Calculated properties

With PET-OMAD-S (machine-learned potential), we obtain for ordered ZnTe0.75Se0.25 (P-43m) (remark: without LO-TO splitting) a highest Γ-point phonon frequency of 190 1/cm.
Calculations on V2SnSiO8 (Imm2) (in the SnSiGe2O8 lattice) with GGA-PBEsol yield a magnetic moment of 0.17 μB per atom.